First-principles data

- bare Ru(0001), Ru atom (in C7H9Ru; bonded to 5 C, and to 3 Ru of the surface) of the adsorbed product of the step Ru(EtCp)2 → Ru(EtCp)* + EtCp*, coverage 0.99 per nm²: RPBE ΔSCF on r²SCAN+rVV10 geometries (remark: its lab check passed, but had no case like this; the product may have lower forms; less sure for a transition metal in a compound) Ru 3d5/2 binding energy (referenced to the Fermi level, calibrated to one measured line) 279.75 eV, Ru 3d5/2 relative binding energy (substrate line set to zero) -0.24 eV